Compound, Space group, Theory, Result
Ba₂In₂O₅, Ima2, DFT-r2SCAN, "rms displacement at 298 K (Ba, a) 0.081 Å; rms displacement at 298 K (Ba, b) 0.091 Å; rms displacement at 298 K (Ba, c) 0.093 Å; rms displacement at 298 K (In, a) 0.083 Å; rms displacement at 298 K (In, b) 0.076 Å; rms displacement at 298 K (In, c) 0.075 Å"
Mo₂O₆W, P4₂/mnm, r2SCAN+U, "rms displacement at 298 K (W, c) 0.053 Å; rms displacement at 298 K (W, perpendicular to c) 0.056 Å; rms displacement at 298 K (Mo, c) 0.055 Å; rms displacement at 298 K (Mo, perpendicular to c) 0.058 Å; rms displacement at 298 K (O, c) 0.069 Å; rms displacement at 298 K (O, perpendicular to c) 0.079 Å"
Cd₂CuGaSe₄, I-42m, r2SCAN+rVV10, "rms displacement at 298 K (Se, c) 0.110 Å; rms displacement at 298 K (Se, perpendicular to c) 0.112 Å"
AsBiCaMg₂, P3m1, r2SCAN+rVV10, "rms displacement at 298 K (As, c) 0.095 Å; rms displacement at 298 K (As, perpendicular to c) 0.093 Å"
CaPdSeO6, P312, DFT-r2SCAN, "rms displacement at 298 K (Ca, c) 0.074 Å; rms displacement at 298 K (Ca, perpendicular to c) 0.083 Å; rms displacement at 298 K (Pd, c) 0.070 Å; rms displacement at 298 K (Pd, perpendicular to c) 0.053 Å; rms displacement at 298 K (Se, c) 0.071 Å; rms displacement at 298 K (Se, perpendicular to c) 0.054 Å"
CuInS₄Y₂, Cmcm, DFT-r2SCAN, "rms displacement at 298 K (Y, a) 0.079 Å; rms displacement at 298 K (Y, b) 0.092 Å; rms displacement at 298 K (Y, c) 0.090 Å; rms displacement at 298 K (Cu, a) 0.118 Å; rms displacement at 298 K (Cu, b) 0.124 Å; rms displacement at 298 K (Cu, c) 0.099 Å"
La2FeGeO6, P-1, r2SCAN+U, "rms displacement at 298 K (La, a) 0.079 Å; rms displacement at 298 K (La, b) 0.080 Å; rms displacement at 298 K (La, c) 0.079 Å; rms displacement at 298 K (Fe, a) 0.070 Å; rms displacement at 298 K (Fe, b) 0.069 Å; rms displacement at 298 K (Fe, c) 0.070 Å"
ABW-type LiZnAsO₄·H₂O, -, DFT-r2SCAN, "rms displacement at 298 K (Li, a) 0.136 Å; rms displacement at 298 K (Li, b) 0.127 Å; rms displacement at 298 K (Li, c) 0.117 Å; rms displacement at 298 K (Zn, a) 0.110 Å; rms displacement at 298 K (Zn, b) 0.107 Å; rms displacement at 298 K (Zn, c) 0.103 Å"
BrC₂CsN₂Ni, I4/mmm, DFT-r2SCAN, "rms displacement at 298 K (N, c) 0.174 Å; rms displacement at 298 K (N, perpendicular to c) 0.122 Å; rms displacement at 298 K (Br, c) 0.143 Å; rms displacement at 298 K (Br, perpendicular to c) 0.153 Å"
ordered Mg₀.₅Cd₀.₅SiAs₂, I-4, DFT-r2SCAN, "rms displacement at 298 K (Mg, c) 0.125 Å; rms displacement at 298 K (Mg, perpendicular to c) 0.110 Å; rms displacement at 298 K (Cd, c) 0.127 Å; rms displacement at 298 K (Cd, perpendicular to c) 0.116 Å; rms displacement at 298 K (Si, c) 0.088 Å; rms displacement at 298 K (Si, perpendicular to c) 0.090 Å"
ordered MgTe₀.₂₅Se₀.₅S₀.₂₅, P-4m2, r2SCAN+rVV10, "rms displacement at 298 K (Mg, c) 0.128 Å; rms displacement at 298 K (Mg, perpendicular to c) 0.123 Å; rms displacement at 298 K (Te, c) 0.120 Å; rms displacement at 298 K (Te, perpendicular to c) 0.124 Å; rms displacement at 298 K (Se, c) 0.119 Å; rms displacement at 298 K (Se, perpendicular to c) 0.113 Å"
La3AlS6, Cmc21, r2SCAN+rVV10, "rms displacement at 298 K (S, a) 0.099 Å; rms displacement at 298 K (S, b) 0.101 Å; rms displacement at 298 K (S, c) 0.096 Å"
Ba2Ni3O8, C2/m, r2SCAN+U, "rms displacement at 298 K (O, a) 0.092 Å; rms displacement at 298 K (O, b) 0.084 Å; rms displacement at 298 K (O, c) 0.084 Å"
Ba(SCN)Cl·H₂O, Pnma, r2SCAN+rVV10, "rms displacement at 298 K (Cl, a) 0.122 Å; rms displacement at 298 K (Cl, b) 0.135 Å; rms displacement at 298 K (Cl, c) 0.135 Å"
CGaTi₂ MAX phase, P6₃/mmc, DFT-r2SCAN, "rms displacement at 298 K (Ti, c) 0.056 Å; rms displacement at 298 K (Ti, perpendicular to c) 0.055 Å; rms displacement at 298 K (Ga, c) 0.062 Å; rms displacement at 298 K (Ga, perpendicular to c) 0.104 Å; rms displacement at 298 K (C, c) 0.068 Å; rms displacement at 298 K (C, perpendicular to c) 0.059 Å"
B₂NbNi, Pnma, DFT-r2SCAN, "rms displacement at 298 K (Nb, a) 0.053 Å; rms displacement at 298 K (Nb, b) 0.047 Å; rms displacement at 298 K (Nb, c) 0.048 Å; rms displacement at 298 K (Ni, a) 0.053 Å; rms displacement at 298 K (Ni, b) 0.061 Å; rms displacement at 298 K (Ni, c) 0.052 Å"
CaIn₂O₄, Pnma, DFT-r2SCAN, "rms displacement at 298 K (Ca, a) 0.089 Å; rms displacement at 298 K (Ca, b) 0.076 Å; rms displacement at 298 K (Ca, c) 0.082 Å; rms displacement at 298 K (In, a) 0.067 Å; rms displacement at 298 K (In, b) 0.060 Å; rms displacement at 298 K (In, c) 0.062 Å"
Cu₃F₂O₂, P2₁/c, DFT-r2SCAN, "rms displacement at 298 K (F, a) 0.111 Å; rms displacement at 298 K (F, b) 0.128 Å; rms displacement at 298 K (F, c) 0.103 Å"
Cu₃S₃TaTe, R3m, DFT-r2SCAN, "rms displacement at 298 K (S, c) 0.100 Å; rms displacement at 298 K (S, perpendicular to c) 0.097 Å"
ordered Zr₀.₇₅Ti₀.₂₅S₂, R-3m, r2SCAN+rVV10, "rms displacement at 298 K (Zr, c) 0.163 Å; rms displacement at 298 K (Zr, perpendicular to c) 0.085 Å; rms displacement at 298 K (Ti, c) 0.143 Å; rms displacement at 298 K (Ti, perpendicular to c) 0.097 Å; rms displacement at 298 K (S, c) 0.113 Å; rms displacement at 298 K (S, perpendicular to c) 0.096 Å"
Al2Se3, Cc, DFT-r2SCAN, "rms displacement at 298 K (Al, a) 0.105 Å; rms displacement at 298 K (Al, b) 0.104 Å; rms displacement at 298 K (Al, c) 0.101 Å; rms displacement at 298 K (Se, a) 0.110 Å; rms displacement at 298 K (Se, b) 0.108 Å; rms displacement at 298 K (Se, c) 0.114 Å"
FFeO, Pnma, r2SCAN+U, "rms displacement at 298 K (F, a) 0.089 Å; rms displacement at 298 K (F, b) 0.093 Å; rms displacement at 298 K (F, c) 0.093 Å"
Ca₂LaO₆Ru, Pc, DFT-r2SCAN, "rms displacement at 298 K (Ru, a) 0.058 Å; rms displacement at 298 K (Ru, b) 0.057 Å; rms displacement at 298 K (Ru, c) 0.059 Å; rms displacement at 298 K (O, a) 0.090 Å; rms displacement at 298 K (O, b) 0.089 Å; rms displacement at 298 K (O, c) 0.093 Å"
B₂Mg₃O₈Pd, C2/m, DFT-r2SCAN, "rms displacement at 298 K (B, a) 0.065 Å; rms displacement at 298 K (B, b) 0.070 Å; rms displacement at 298 K (B, c) 0.061 Å; rms displacement at 298 K (O, a) 0.069 Å; rms displacement at 298 K (O, b) 0.079 Å; rms displacement at 298 K (O, c) 0.065 Å"
BiK₂ScTe₄, P2/m, r2SCAN+rVV10, "rms displacement at 298 K (K, a) 0.149 Å; rms displacement at 298 K (K, b) 0.146 Å; rms displacement at 298 K (K, c) 0.138 Å; rms displacement at 298 K (Bi, a) 0.111 Å; rms displacement at 298 K (Bi, b) 0.106 Å; rms displacement at 298 K (Bi, c) 0.126 Å"
ordered BaW₀.₅Mo₀.₅O₄, I-4, DFT-r2SCAN, "rms displacement at 298 K (O, c) 0.123 Å; rms displacement at 298 K (O, perpendicular to c) 0.122 Å"
BCrMgO₄, Pnma, r2SCAN+U, "rms displacement at 298 K (Mg, a) 0.062 Å; rms displacement at 298 K (Mg, b) 0.068 Å; rms displacement at 298 K (Mg, c) 0.068 Å; rms displacement at 298 K (Cr, a) 0.058 Å; rms displacement at 298 K (Cr, b) 0.052 Å; rms displacement at 298 K (Cr, c) 0.051 Å"
IrF4, Fdd2, DFT-r2SCAN, "rms displacement at 298 K (Ir, a) 0.086 Å; rms displacement at 298 K (Ir, b) 0.082 Å; rms displacement at 298 K (Ir, c) 0.108 Å; rms displacement at 298 K (F, a) 0.126 Å; rms displacement at 298 K (F, b) 0.122 Å; rms displacement at 298 K (F, c) 0.132 Å"
Ag₃Bi₂CsK₂, R-3m, r2SCAN+rVV10, "rms displacement at 298 K (Cs, c) 0.179 Å; rms displacement at 298 K (Cs, perpendicular to c) 0.151 Å; rms displacement at 298 K (K, c) 0.179 Å; rms displacement at 298 K (K, perpendicular to c) 0.156 Å; rms displacement at 298 K (Ag, c) 0.153 Å; rms displacement at 298 K (Ag, perpendicular to c) 0.167 Å"
Cl₈Na₂Ti₃, C2/m, r2SCAN+U, "rms displacement at 298 K (Cl, a) 0.135 Å; rms displacement at 298 K (Cl, b) 0.138 Å; rms displacement at 298 K (Cl, c) 0.136 Å"
ordered Sr₀.₂₅Ca₀.₇₅Se, P4/mmm, r2SCAN+rVV10, "rms displacement at 298 K (Sr, c) 0.095 Å; rms displacement at 298 K (Sr, perpendicular to c) 0.087 Å; rms displacement at 298 K (Ca, c) 0.096 Å; rms displacement at 298 K (Ca, perpendicular to c) 0.101 Å; rms displacement at 298 K (Se, c) 0.092 Å; rms displacement at 298 K (Se, perpendicular to c) 0.092 Å"
α-MoSi2, I4/mmm, DFT-r2SCAN, "rms displacement at 298 K (Mo, c) 0.043 Å; rms displacement at 298 K (Mo, perpendicular to c) 0.044 Å; rms displacement at 298 K (Si, c) 0.055 Å; rms displacement at 298 K (Si, perpendicular to c) 0.062 Å"